Computed values

| Compound | System | Method | Remark | Result |
|---|---|---|---|---|
| gaseous ZnEt2(OMe2) | name: (dimethyl ether)diethylzinc | G0W0@ωB97X-D3(BJ)//ωB97X-D3(BJ) | not checked against measurements | ionization energy of occupied level 20, counted from the highest, degenerate levels grouped 21.8 eV; ionization energy of occupied level 21, counted from the highest, degenerate levels grouped 23.2 eV; ionization energy of occupied level 22, counted from the highest, degenerate levels grouped 24.1 eV; ionization energy of occupied level 23, counted from the highest, degenerate levels grouped 32.6 eV |
| gaseous GaCl2(hmds) | name: (bis(trimethylsilyl)amido)dichlorogallium | G0W0@ωB97X-D3(BJ)//ωB97X-D3(BJ) | not checked against measurements | ionization energy of occupied level 20, counted from the highest, degenerate levels grouped 23.2 eV; ionization energy of occupied level 21, counted from the highest, degenerate levels grouped 24.3 eV; ionization energy of occupied level 22, counted from the highest, degenerate levels grouped 24.7 eV; ionization energy of occupied level 23, counted from the highest, degenerate levels grouped 25.3 eV; ionization energy of occupied level 24, counted from the highest, degenerate levels grouped 27.3 eV; ionization energy of occupied level 25, counted from the highest, degenerate levels grouped 27.4 eV |
| gaseous MgCl(NiPr2) | name: chloro(diisopropylamido)magnesium | G0W0@ωB97X-D3(BJ)//ωB97X-D3(BJ) | not checked against measurements | ionization energy of occupied level 20, counted from the highest, degenerate levels grouped 27.2 eV |
| gaseous GaCl3(PMe3) | name: trichloro(trimethylphosphine)gallium | G0W0@ωB97X-D3(BJ)//ωB97X-D3(BJ) | not checked against measurements | ionization energy of occupied level 20, counted from the highest, degenerate levels grouped 26.7 eV |